Simulation summary

Compound  Symmetry  System  Method  Remark  Surface energy [J/m2]
YCdGaGe (01-13)  P-3m1, #164  -  r²SCAN  -  0.82
Ba<sub>32</sub>Ti<sub>7</sub>SiN<sub>32</sub> (110)  P1, #1  -  r²SCAN  may be polar  0.68
HfNi<sub>4</sub>As<sub>2</sub> (210)  P4<sub>2</sub>/mnm, #136  no spin  r²SCAN  -  1.60
Zr<sub>5</sub>N<sub>6</sub> (0001)  P-3m1, #164  -  r²SCAN  -  0.63
Li<sub>2</sub>H<sub>3</sub>IO<sub>6</sub> (10-10)  P6<sub>3</sub>, #173  -  r2SCAN+rVV10  -  0.58
Be<sub>2</sub>AlCN (10-10)  P6<sub>3</sub>cm, #185  -  r²SCAN  -  2.16
Ti<sub>2</sub>CuAl<sub>3</sub> (10-14)  R-3m, #166  -  r²SCAN  -  1.97
Co<sub>5</sub>Ni<sub>2</sub>Pt<sub>5</sub> (001)  P-1, #2  -  r²SCAN  -  1.62